First-principles data

| crystal | symmetry | method | result |
|---|---|---|---|
| K2Ca(SO4)2·H2O | P21/m, no. 11 | DFT (r2SCAN) | highest infrared-active longitudinal optical mode frequency 3500 cm^-1 |
| Li4Pr3Ge4 | Immm, no. 71 | DFT (r2SCAN) | a-axis resistivity at 300 K 28 micro-ohm cm; electrical resistivity along the b axis at 300 K 60 micro-ohm cm; ρ_c(300 K) 54 micro-ohm cm |
| YInO3 | P63/mmc, no. 194 | DFT (r2SCAN) | convex hull distance ΔE_hull 26 meV/atom; atomisation energy per atom 5.84 eV atom⁻¹; density 5.91 g/cm³ |
| FeGa2(PO4)3 | C2, no. 5 | r2SCAN+U | vibrational Helmholtz free energy at 50 K 92 meV/atom; vibrational Helmholtz free energy at 100 K 91 meV/atom; vibrational Helmholtz free energy at 200 K 81 meV/atom; vibrational Helmholtz free energy at 298 K 66 meV/atom; vibrational Helmholtz free energy at 600 K -11 meV/atom; vibrational Helmholtz free energy at 1000 K -164 meV/atom |